AgBSe2 (space group I-42d) was studied in vdW-DF-C09, where its m_e* equals 0.15 m_0.
Within HSE06+D3, a two-dimensional structure of InScS3 (space group P21/m) (2-layer-thick film) is found to have a m_e* of 0.65 m_0.
H6SeSBr2 (space group R3m) was studied in LDA (remark: doubtful: it relaxed to a cell whose proportions differ from the given one's by over 8%), where its m_e* equals 0.49 m_0.
Within AK13, CoSbP (space group P21/c) (remark: doubtful: the gap is so narrow that the bands may be inverted) is found to have a m_e* of 0.92 m_0.
Within mTASK, Sn4S7O (space group R3m) is found to have a m_e* of 0.50 m_0.
Al6GaInSb8 (space group Cm) was studied in PBEsol, where its m_e* equals 0.09 m_0.
Within HISS, HgK2Cs2Sb2 (space group R-3m) is found to have a m_e* of 0.29 m_0.
VTa2O6 (space group P-31m) was studied in LDA+U (remark: doubtful), where its m_e* equals 1.33 m_0.
SnCa6SiNF (space group F-43m) was studied in BEEF-vdW (remark: doubtful: the gap is so narrow that the bands may be inverted), where its m_e* equals 0.06 m_0.
AlCd2AgS4 (space group I-42m) was studied in LDA, where its m_e* equals 0.17 m_0.
NaTl2AlF6 (space group Fm-3m) was studied in HSE06, where its m_e* equals 0.48 m_0.
Within PBEsol, IrNbMg2 (space group F-43m) is found to have a m_e* of 0.18 m_0.
Within r²SCAN, Sr2K2STe2 (space group Immm) is found to have a m_e* of 0.28 m_0.
BiAs7Se12 (space group Pm) was studied in PBEsol, where its m_e* equals 0.23 m_0.
Within r²SCAN+D3(BJ), Ga4Ca3Sr3P8 (space group C2) is found to have a m_e* of 0.43 m_0.
AgLaOSe (space group P4/nmm) was studied in vdW-DF2, where its m_e* equals 0.24 m_0.